Computed values

| formula | system | method | length of the newly formed Ge-O bond in the product [angstrom] |
|---|---|---|---|
| mono-Br-terminated Ge(111), one Br per top-layer Ge | etch step (*Ge)3GeBr + H2O(g) + H2O(g) → (*Ge)3Ge(OH) + HBr(g) + H2O(g) (H2O replacing Br, with a second H2O as the proton's relay), periodic surface cell, 1.25 nm² in area | r²SCAN+rVV10 | 1.78 |